Simulation summary

- Tm3Ag3Sb4 in #220, carriers: holes: PBEsol, with the gap widened to HSE06's (remark: 4f levels left out) high-frequency dielectric constant with the band gap corrected to the HSE06 value 22.3, static dielectric constant ε_0 with a scissor correction to the HSE06 gap 33.5